First-principles data

## OH-terminated amorphous SiO$_{2}$ (4.1 OH nm⁻²), reaction O-H* + Ru(tmm)(CO)3 → O-Ru(CO)3(tmm·H)* (Ru(tmm)(CO)3 = tricarbonyl(trimethylenemethane)ruthenium) at a full inhibitor layer of butyl(dimethylamino)dimethylsilane (bound by SiMe2(nBu)(NMe2) + H* → SiC6H15* + C2H7N; 2.1 per nm²), supercell area 1.45 nm², p$_{gas}$ = 10 Pa
transition-state theory on ωB97M-V//r2SCAN+rVV10 results
remark: not checked against measurements; from a constrained structure, not a true saddle; one patch of a glass that a learned potential made; the slab has a lower form; with estimated vibrations
Arrhenius activation energy of the reaction from the adsorbed state (250 °C): 1.53 eV
log10 of the rate constant of the reaction from the adsorbed state in s⁻¹ (250 °C): -2.8
log10 of the reverse rate constant in s⁻¹ (250 °C): 2.0
log10 of the forward rate per site in s⁻¹, ignoring the reverse reaction (250 °C): -12.7

## GaInZnO$_{4}$ (R3m, #160), Ti$_\text{i}$
DD-RSH-CAM results
remark: a lower state may be missing; a less sure level; the guest may have taken a host atom's site; this method missed its lab check on levels
emission width at 300 K (hole capture at charge +3): 0.78 eV